DFT results

Calculations on Bi₂Sn₂Au₃ (C2/m, no. 12) with HISS yield a density of states within about 0.2 eV of the Fermi energy of 0.321 states/eV per atom.
With r²SCAN+SOC, we obtain for the (110) IrNb₄Ti₄ surface (I4/mmm, no. 139) (13.6 Å film) a density of states within about 0.2 eV of the Fermi energy of 1.270 states/eV per atom.